Compound	Space group	Case	Method	Remark	Result
AlB2-type zirconium diboride	-	Cl replacing B (Cl$_{\mathrm{B}}$), site fraction 1/16	DFT-PBE	-	substitution energy 7.21 eV
Ga8 S3 Se5	P3m1	neutral missing Se atom (v$_{\mathrm{Se}}$) (site 5 of 5), relative to the pure elements, supercell of 48 atoms	MACE-MPA-0+D3(BJ) (machine-learned potential)	-	formation energy 2.52 eV
As1 Ga1 Ni1 Pd1	Pmn2$_1$	Pt replacing Pd (Pt$_{\mathrm{Pd}}$), site fraction 1/8	DFT-PBEsol	-	density of states within about 0.4 eV of the Fermi level 0.347 states/eV per atom
N4 Nb3 V1(11$\bar{2}$0) slab	P$\bar{6}$m2	slab thickness = 5.8 Å	MACE-MPA-0 (machine-learned potential)	-	surface energy 2.07 J/m²
Cu3Au-type TiPt$_3$(111) slab	-	slab thickness = 11.3 Å	DFT-PBE	doubtful: it includes the strain energy of another functional's geometry	surface energy 1.62 J/m²
cotunnite-type barium iodide	-	Se replacing I (Se$_{\mathrm{I}}$) (3-fold site), 12.5% Se substitution	HSE06@PBE	-	theoretical widest gap near the Fermi level 2.098 eV; theoretical gap between filled and empty levels 1.683 eV; net spin moment of the cell 1 μB; largest spin moment on one atom 0.305 μB
Au3In	Pmmn	Sn substituting for In, 25% Sn	DFT-r2SCAN	-	lattice constant a 4.737 Å; lattice constant b 6.062 Å; lattice constant c 5.172 Å; mean distance from the doped site to its 12 nearest neighbours 2.989 Å; change in volume per atom 0.621 %
Ge7Si5	Cm	neutral Ge interstitial, 36-atom cell, Ge-rich	DFT-PBE	-	formation energy 3.65 eV
PbFCl-type BaFCl	-	-	rev-vdW-DF2	-	theoretical smallest direct gap 5.347 eV
Ba1 Cu1 O3 Sr1(010) slab	Imm2	slab thickness = 4.0 Å	DFT-PBE	doubtful: it includes the strain energy of another functional's geometry	surface energy 0.77 J/m²
WC-type tungsten mononitride(11$\bar{2}$0) slab	-	slab thickness = 5.7 Å	DFT-PBEsol	-	mean distance to the nearest neighbour 2.093 Å; distance between the film's outermost nuclei 4.109 Å; shortest distance between two atoms 2.073 Å
Al2 Ga1 In1 Se3 Te1	Cm	2D sheet, layer count 2	optB88-vdW	doubtful	electron affinity 4.48 eV